Calculated properties

Ga₃Al₃PAs₅ (space group P1, triclinic), neutral P(Al) (site 2 of 3), 24-atom cell, from the pure elements by r2SCAN meta-GGA → defect formation energy 3.09 eV
Y₃AgZn₂ (space group P4/mmm, tetragonal), (110)-oriented surface, 10.0 Å film by DFT (PBEsol) → E_surf 1.17 J m-2
BaLaAu₂Zn₂ (space group P3̄m1, trigonal), Ga(Zn), 12.5% Ga by r2SCAN meta-GGA (remark: doubtful: differences from other cells or methods may come from unequal k-meshes, smearings or other settings) → relative change in volume per atom 0.466 %
Ir₃Cu (space group P4/mmm, tetragonal), neutral Cu(Ir) (next to 12 Ir), 32-atom cell by mBEEF → DOS within ~0.4 eV of E_F 0.866 states/eV per atom
YSc₆InN₈ (space group R3m, rhombohedral), neutral V(N) (site 8 of 8), 48-atom cell, from the pure elements by r2SCAN+D3(BJ)-ATM (remark: doubtful: it includes the strain energy of another functional's geometry) → defect formation energy 3.83 eV
BaAuIn₂Ge (space group I4mm, tetragonal), neutral V(Au), 25-atom cell, from the pure elements by BEEF-vdW (remark: doubtful: it includes the strain energy of another functional's geometry) → defect formation energy 1.04 eV
Sc₃AgAl₃Ge₂ (space group P6̄2m, hexagonal), (101̄0)-oriented surface, 5.8 Å film by r2SCAN meta-GGA → DOS within ~0.2 eV of E_F 0.239 states/eV per atom
ordered Hf₁.₅Zr₀.₅N (space group P3̄m1, trigonal), F(N) (next to 6 Hf), 1 in 12 by optPBE-vdW → ΔE_sub 0.43 eV
ZnAl₄O₇ (space group C2/c, monoclinic) by r2SCAN meta-GGA → lattice parameter a 12.62 Å, b lattice parameter 8.937 Å, cell parameter along the c axis 5.126 Å
Ni₃Te₂Se₄ (space group C2/m, monoclinic), (110)-oriented surface, 10.8 Å film by HSE06 hybrid DFT → E_vac − E_F 5.39 eV
TiMoSn (space group I4/mmm, tetragonal), (110)-oriented surface, 4.4 Å film by DFT (PBEsol) → E_vac − E_F 4.21 eV
IrAg₂CuAl₄ (space group P3m1, trigonal), Au(Ir), 1 in 4 by r2SCAN meta-GGA → lattice parameter a 4.257 Å, cell parameter along the c axis 8.086 Å, average bond length at the dopant site (11 nearest neighbors) 2.771 Å, relative change in volume per atom 1.001 %